Calculated properties

## Cs2SrV4O12 in P4/mmm, +1.5% uniaxial strain along [001]
PBEsol results
computed minimum direct band gap: 2.569 eV

## indium gallium aluminum phosphide (InGa2AlP4) in P-4m2, uniaxially strained by +1.5% along [001]
GW (G0W0 from PBEsol) results
computed minimum direct band gap: 2.008 eV

## SnGe4SeTe4 in R3m
HSEsol results
computed minimum direct band gap: 0.670 eV

## MgIn2SiO6 in P-6m2, on the lattice of MgIn2GeO6
PBE results
computed minimum direct band gap: 0.448 eV